Calculated properties

| formula | space group | case | method | smallest germanium–tin separation at maximum stress between atoms that were neighbours at zero strain [angstrom] | length of the longest original Ge–Sn bond at the stress maximum [angstrom] |
|---|---|---|---|---|---|
| germanium | Fd-3m | ordered alloy with Sn on 1 of 2 Ge sites, neutral GeSn supercell, space group F-43m, uniaxial tension along [111], all other stress components relaxed | DFT (r2SCAN) | 2.7 | 3.03 |